DFT results

According to PBEsol (partly with r2SCAN force constants) + T-matrix and Boltzmann transport, a Ga-on-C substitution (Ga(C)) in 3C-silicon carbide (defect charge +2, spin moment 3 μB, concentration 1·10²⁰ cm⁻³, neglecting scattering by free electrons and holes) (remark: the same calculation in r2SCAN missed its lab check on dopants that give free carriers; leaves out scattering by the defect's spin or reorientation; may not be converged in the phonon mesh; from a small supercell, whose images affect the defect strongly) has a phonon thermal conductivity at 300 K with the defect's mass mismatch but unchanged force constants of 226 W m⁻¹ K⁻¹. At the r2SCAN + T-matrix and Boltzmann transport level, an O-on-P substitution (O(P)) in zinc-blende indium phosphide in #216 (1×10²⁰ cm⁻³ of defects in the -1 charge state, neglecting phonon-carrier scattering) (remark: this method missed its lab check on dopants that give free carriers) shows a phonon thermal conductivity at 300 K with the defect's mass mismatch but unchanged force constants of 61.8 W m⁻¹ K⁻¹. At the HSE06 (partly with r2SCAN force constants) + T-matrix and Boltzmann transport level, a Fe-on-Ga substitution (Fe(Ga)) in monoclinic gallium oxide (octahedral Ga site, charge +2, 3 unpaired electrons, no free-carrier scattering, averaged over directions) (remark: the same calculation in r2SCAN missed its lab check on dopants that give free carriers; the defect's scattering is probably a little low; leaves out scattering by the defect's spin or reorientation; the change in the bonds probably reaches beyond the atoms calculated) shows a lattice heat conductivity for 1 × 10¹⁷ defects per cubic centimetre at 300 K of 16.2 W m⁻¹ K⁻¹, a 300 K lattice thermal conductivity at a defect density of 1E18 cm-3 of 16.2 W m⁻¹ K⁻¹, a phonon thermal conductivity at 300 K and a defect density of 1 × 10¹⁹ cm⁻³ of 16.0 W m⁻¹ K⁻¹, a lattice thermal conductivity at 300 K for a defect concentration of 1 × 10²⁰ cm⁻³ of 14.4 W m⁻¹ K⁻¹ and a lattice thermal conductivity at 300 K for a defect concentration of 1 × 10²¹ cm⁻³ of 9.06 W m⁻¹ K⁻¹. According to HSE06 (partly with r2SCAN force constants) + T-matrix and Boltzmann transport, Ru on Ga's site in zinc-blende GaAs in F-43m (charge +1, no free-carrier scattering, 1e20 defects/cm³) (remark: the same calculation in r2SCAN missed its lab check on dopants that give free carriers; the defect's scattering is probably a little low; from a small supercell, whose images affect the defect strongly) has a κL (300 K, defect IFC perturbation only) of 39.2 W m⁻¹ K⁻¹. At the PBEsol (partly with r2SCAN force constants) + T-matrix and Boltzmann transport level, Cl at an interstitial site (Cl(i)) in w-aluminum nitride (charge state +1, free-carrier scattering neglected, directionally averaged) (remark: the same calculation in r2SCAN missed its lab check on dopants that give free carriers; the defect's scattering is probably a little low) shows a lattice heat conductivity for 1 × 10¹⁷ defects per cubic centimetre at 300 K of 312 W m⁻¹ K⁻¹, a 300 K lattice thermal conductivity at a defect density of 1E18 cm-3 of 304 W m⁻¹ K⁻¹, a phonon thermal conductivity at 300 K and a defect density of 1 × 10¹⁹ cm⁻³ of 251 W m⁻¹ K⁻¹, a lattice thermal conductivity at 300 K for a defect concentration of 1 × 10²⁰ cm⁻³ of 126 W m⁻¹ K⁻¹ and a lattice thermal conductivity at 300 K for a defect concentration of 1 × 10²¹ cm⁻³ of 42.6 W m⁻¹ K⁻¹. According to PBEsol (partly with r2SCAN force constants) + T-matrix and Boltzmann transport, a Ca-on-Sn substitution (Ca(Sn)) in rutile tin dioxide in #136 (direction-averaged, q = -2, n_def = 1e20 cm⁻³, carrier-phonon scattering not included) (remark: the same calculation in r2SCAN missed its lab check on dopants that give free carriers; the defect's scattering is probably a little low) has a κL (300 K, defect IFC perturbation only) of 29.8 W m⁻¹ K⁻¹. At the r2SCAN + T-matrix and Boltzmann transport level, W on Ga's site in wurtzite GaN in P63mc (charge +3, no free-carrier scattering, averaged over directions) (remark: this method missed its lab check on dopants that give free carriers; the defect's scattering is probably a little low) shows a lattice heat conductivity for 1 × 10¹⁷ defects per cubic centimetre at 300 K of 239 W m⁻¹ K⁻¹, a 300 K lattice thermal conductivity at a defect density of 1E18 cm-3 of 231 W m⁻¹ K⁻¹, a phonon thermal conductivity at 300 K and a defect density of 1 × 10¹⁹ cm⁻³ of 183 W m⁻¹ K⁻¹, a lattice thermal conductivity at 300 K for a defect concentration of 1 × 10²⁰ cm⁻³ of 88.4 W m⁻¹ K⁻¹ and a lattice thermal conductivity at 300 K for a defect concentration of 1 × 10²¹ cm⁻³ of 30.8 W m⁻¹ K⁻¹. According to HSE06 (partly with r2SCAN force constants) + T-matrix and Boltzmann transport, a substitutional Ca atom (Ca(Ge)) in germanium-I (charge state -2, off-site Ca (interstitial–vacancy-like), free-carrier scattering neglected, defect concentration 1×10²⁰ cm⁻³) (remark: the same calculation in r2SCAN missed its lab check on dopants that give free carriers; from a small supercell, whose images affect the defect strongly) has a kL (T = 300 K, boundary scattering length 20 nm) of 5.48 W m⁻¹ K⁻¹, a kL (T = 300 K, boundary scattering length 100 nm) of 8.94 W m⁻¹ K⁻¹ and a kL (T = 300 K, boundary scattering length 1000 nm) of 13.4 W m⁻¹ K⁻¹. According to PBEsol (partly with r2SCAN force constants) + T-matrix and Boltzmann transport, a Sb-on-Be substitution (Sb(Be)) in alpha-beryllium oxide (direction-averaged, q = +1, n_def = 1e20 cm⁻³, carrier-phonon scattering not included) (remark: the same calculation in r2SCAN missed its lab check on dopants that give free carriers) has a phonon thermal conductivity at 300 K with the defect's mass mismatch but unchanged force constants of 184 W m⁻¹ K⁻¹. At the r2SCAN + T-matrix and Boltzmann transport level, an As-on-Zn substitution (As(Zn)) in wurtzite zinc oxide (direction-averaged, q = +1, n_def = 1e20 cm⁻³, carrier-phonon scattering not included) (remark: this method missed its lab check on dopants that give free carriers; the defect's scattering is probably a little low) shows a kL (T = 300 K, boundary scattering length 20 nm) of 8.24 W m⁻¹ K⁻¹, a kL (T = 300 K, boundary scattering length 100 nm) of 13.1 W m⁻¹ K⁻¹ and a kL (T = 300 K, boundary scattering length 1000 nm) of 18.3 W m⁻¹ K⁻¹. According to PBEsol (partly with r2SCAN force constants) + T-matrix and Boltzmann transport, a P-on-O substitution (P(O)) in indium gallium zinc oxide (ZnInGaO4) in #160 (ordered structure, O site coordinated by 3 Ga and 1 Zn, +1 charge state, P relaxed off-center, electron-phonon scattering neglected, defect concentration 1×10²⁰ cm⁻³, directionally averaged) (remark: the same calculation in r2SCAN missed its lab check on dopants that give free carriers; the defect's scattering is probably a little low; the real, disordered material conducts heat much less well) has a κL (300 K, defect IFC perturbation only) of 17.7 W m⁻¹ K⁻¹. At the PBEsol (partly with r2SCAN force constants) + T-matrix and Boltzmann transport level, B at an interstitial site (B(i)) in carbon (C) in #227 (charge state q = 0, spin S = 1/2, defect density 1×10²⁰ cm⁻³) (remark: the same calculation in r2SCAN missed its lab check; leaves out scattering by the defect's spin or reorientation; from a small supercell, whose images affect the defect strongly) shows a kL (T = 300 K, boundary scattering length 20 nm) of 62.3 W m⁻¹ K⁻¹, a kL (T = 300 K, boundary scattering length 100 nm) of 160 W m⁻¹ K⁻¹ and a kL (T = 300 K, boundary scattering length 1000 nm) of 304 W m⁻¹ K⁻¹. At the PBEsol (partly with r2SCAN force constants) + T-matrix and Boltzmann transport level, a B-on-As substitution (B(As)) in cubic aluminum arsenide (1×10²⁰ cm⁻³ of defects in the -2 charge state, neglecting phonon-carrier scattering) (remark: the same calculation in r2SCAN missed its lab check on dopants that give free carriers; the defect's scattering is probably a little low) shows a kL (T = 300 K, boundary scattering length 20 nm) of 6.27 W m⁻¹ K⁻¹, a kL (T = 300 K, boundary scattering length 100 nm) of 13.4 W m⁻¹ K⁻¹ and a kL (T = 300 K, boundary scattering length 1000 nm) of 26.7 W m⁻¹ K⁻¹. According to r2SCAN + T-matrix and Boltzmann transport, Si at an interstitial site (Si(i)) in alpha-alumina (charge state +4, free-carrier scattering neglected, directionally averaged) (remark: this method missed its lab check on dopants that give free carriers; the defect's scattering is probably a little low) has a lattice heat conductivity for 1 × 10¹⁷ defects per cubic centimetre at 300 K of 39.5 W m⁻¹ K⁻¹, a 300 K lattice thermal conductivity at a defect density of 1E18 cm-3 of 39.3 W m⁻¹ K⁻¹, a phonon thermal conductivity at 300 K and a defect density of 1 × 10¹⁹ cm⁻³ of 37.5 W m⁻¹ K⁻¹, a lattice thermal conductivity at 300 K for a defect concentration of 1 × 10²⁰ cm⁻³ of 28.1 W m⁻¹ K⁻¹ and a lattice thermal conductivity at 300 K for a defect concentration of 1 × 10²¹ cm⁻³ of 14.2 W m⁻¹ K⁻¹. At the HSE06 (partly with r2SCAN force constants) + T-matrix and Boltzmann transport level, a Mn-on-Si substitution (Mn(Si)) in β-silicon nitride (isotropic average, defect density 1e20 cm-3, -2 charge state, 5 unpaired spins, electron-phonon scattering not included) (remark: the same calculation in r2SCAN missed its lab check on dopants that give free carriers; leaves out scattering by the defect's spin or reorientation; may not be converged in the phonon mesh; this method makes the pure crystal's conductivity far too high) shows a phonon thermal conductivity at 300 K with the defect's mass mismatch but unchanged force constants of 152 W m⁻¹ K⁻¹. According to r2SCAN + T-matrix and Boltzmann transport, a substitutional Co atom (Co(Si)) in diamond cubic silicon in #227 (charge state q = 0, spin S = 1/2, defect density 1×10²⁰ cm⁻³) (remark: this method missed its lab check; leaves out scattering by the defect's spin or reorientation; rough, as its electronic state depends on the k-points) has a phonon thermal conductivity at 300 K with the defect's mass mismatch but unchanged force constants of 120 W m⁻¹ K⁻¹ and a κL (300 K, defect IFC perturbation only) of 49.5 W m⁻¹ K⁻¹. According to PBEsol (partly with r2SCAN force constants) + T-matrix and Boltzmann transport, a Li-on-In substitution (Li(In)) in zinc-blende indium arsenide in #216 (1×10²⁰ cm⁻³ of defects in the -2 charge state, neglecting phonon-carrier scattering) (remark: the same calculation in r2SCAN missed its lab check on dopants that give free carriers; the defect's scattering is probably a little low; the change in the bonds probably reaches beyond the atoms calculated; the host's gap nearly or wholly closes in this functional) has a kL (T = 300 K, boundary scattering length 20 nm) of 2.30 W m⁻¹ K⁻¹, a kL (T = 300 K, boundary scattering length 100 nm) of 3.95 W m⁻¹ K⁻¹ and a kL (T = 300 K, boundary scattering length 1000 nm) of 6.62 W m⁻¹ K⁻¹. According to r2SCAN + T-matrix and Boltzmann transport, H on As's site in cubic BAs in F-43m (charge -1, 1 unpaired electron, H relaxed off the site, no free-carrier scattering, 1e20 defects/cm³) (remark: this method missed its lab check on dopants that give free carriers; leaves out scattering by the defect's spin or reorientation) has a phonon thermal conductivity at 300 K with the defect's mass mismatch but unchanged force constants of 215 W m⁻¹ K⁻¹ and a κL (300 K, defect IFC perturbation only) of 98.3 W m⁻¹ K⁻¹. At the PBEsol (partly with r2SCAN force constants) + T-matrix and Boltzmann transport level, Si on N's site in BN in F-43m (charge +2, 3 unpaired electrons, no free-carrier scattering, 1e20 defects/cm³) (remark: the same calculation in r2SCAN missed its lab check on dopants that give free carriers; leaves out scattering by the defect's spin or reorientation; from a small supercell, whose images affect the defect strongly) shows a phonon thermal conductivity at 300 K with the defect's mass mismatch but unchanged force constants of 619 W m⁻¹ K⁻¹. According to r2SCAN + T-matrix and Boltzmann transport, an In-on-Hf substitution (In(Hf)) in baddeleyite-type hafnium oxide (direction-averaged, q = -1, n_def = 1e20 cm⁻³, carrier-phonon scattering not included) (remark: this method missed its lab check on dopants that give free carriers; the defect's scattering is probably a little low; the host's anharmonic force constants fit less well than usual) has a kL (T = 300 K, boundary scattering length 20 nm) of 5.21 W m⁻¹ K⁻¹, a kL (T = 300 K, boundary scattering length 100 nm) of 8.07 W m⁻¹ K⁻¹ and a kL (T = 300 K, boundary scattering length 1000 nm) of 11.1 W m⁻¹ K⁻¹. According to PBEsol (partly with r2SCAN force constants) + T-matrix and Boltzmann transport, a Se-on-Ge substitution (Se(Ge)) in zinc-blende GeSi in #216 (ordered structure, charge state +1, 1 unpaired electron, free-carrier scattering neglected, defect concentration 1 × 10²⁰ cm⁻³) (remark: the same calculation in r2SCAN missed its lab check on dopants that give free carriers; leaves out scattering by the defect's spin or reorientation; from a small supercell, whose images affect the defect strongly; the real, disordered material conducts heat much less well) has a phonon thermal conductivity at 300 K with the defect's mass mismatch but unchanged force constants of 108 W m⁻¹ K⁻¹ and a κL (300 K, defect IFC perturbation only) of 47.9 W m⁻¹ K⁻¹. According to r2SCAN + T-matrix and Boltzmann transport, a Zr-on-Ga substitution (Zr(Ga)) in zinc-blende gallium phosphide in #216 (1×10²⁰ cm⁻³ of defects in the +1 charge state, neglecting phonon-carrier scattering) (remark: this method missed its lab check on dopants that give free carriers) has a phonon thermal conductivity at 300 K with the defect's mass mismatch but unchanged force constants of 87.5 W m⁻¹ K⁻¹. According to PBEsol (partly with r2SCAN force constants) + T-matrix and Boltzmann transport, a Mo-on-Al substitution (Mo(Al)) in cubic aluminum phosphide (defect charge +1, spin moment 2 μB, concentration 1·10²⁰ cm⁻³, neglecting scattering by free electrons and holes) (remark: the same calculation in r2SCAN missed its lab check on dopants that give free carriers; the defect's scattering is probably a little low; leaves out scattering by the defect's spin or reorientation) has a κL (300 K, defect IFC perturbation only) of 64.1 W m⁻¹ K⁻¹. At the r2SCAN + T-matrix and Boltzmann transport level, interstitial Al in bixbyite In2O3 in Ia-3 (charge +3, no free-carrier scattering, 1e20 defects/cm³) (remark: this method missed its lab check on dopants that give free carriers; the defect's scattering is probably a little low) shows a kL (T = 300 K, boundary scattering length 20 nm) of 2.95 W m⁻¹ K⁻¹, a kL (T = 300 K, boundary scattering length 100 nm) of 4.28 W m⁻¹ K⁻¹ and a kL (T = 300 K, boundary scattering length 1000 nm) of 6.77 W m⁻¹ K⁻¹. At the HSE06 (partly with r2SCAN force constants) + T-matrix and Boltzmann transport level, an O-on-Sb substitution (O(Sb)) in B3 aluminum antimonide (charge state -1, off-center O, free-carrier scattering neglected, defect concentration 1×10²⁰ cm⁻³) (remark: the same calculation in r2SCAN missed its lab check on dopants that give free carriers) shows a phonon thermal conductivity at 300 K with the defect's mass mismatch but unchanged force constants of 34.3 W m⁻¹ K⁻¹.